Computed values

We ran DFT-LDA on an atomically thin sheet of Mo₂W₂S₅Se₃ (Cm) (1 ML) (remark: doubtful) and found that its conduction band minimum below the vacuum level is 3.98 eV.
When a selenium atom occupying an antimony lattice site (Se(Sb)) in zinc-blende InSb (F4̄3m) (1 out of 16) is calculated with SevenNet-l3i5 (machine-learned potential), the substitution energy is -0.80 eV.
We ran DFT (PBE) on a neutral missing niobium atom (v(Nb)) in hafnium tantalum niobium carbide HfTaNbC₃ (P3m1) (24-atom cell, chemical potentials of the pure elements) and found that its formation energy E_f is 5.70 eV.
We ran PBE+D3(BJ) on a phosphorus atom occupying a selenium lattice site (P(Se)) in TeSe (P3₂21) (+1.6% (0001) epitaxial strain, dopant fraction 1/12) and found that its calculated HOMO-LUMO gap is 0.000 eV.
We ran DFT (PBEsol) on the (0001) facet of Ti (P6/mmm) (9.3 Å thin film) and found that its average nearest-neighbor distance is 2.615 Å, its slab thickness d between the centres of the outermost atoms is 8.084 Å and its min. internuclear distance is 2.607 Å.
When As substituting for S in MgIn2S4 (I41/amd) (1 in 16) is calculated with PBE+D3(BJ) (remark: doubtful), the total spin magnetic moment of the cell is 0.224 μB and the maximum local spin moment is 0.107 μB.
We ran DFT (PBE) on an iron atom occupying a nickel lattice site (Fe(Ni)) in NiRuCuAl intermetallic (F4̄3m) (1 out of 8) and found that its substitution energy is -0.33 eV.
In the lab, GaAs (F-43m) shows a surface energy of 0.76 J/m² ((110) face, fracture surface energy). When the (112̄0) facet of gallium arsenide GaAs (P6₃/mmc) (7.5 Å thin film) is calculated with rSCAN (remark: doubtful: it includes the strain energy of another functional's geometry), the surface energy γ is 0.27 J/m2.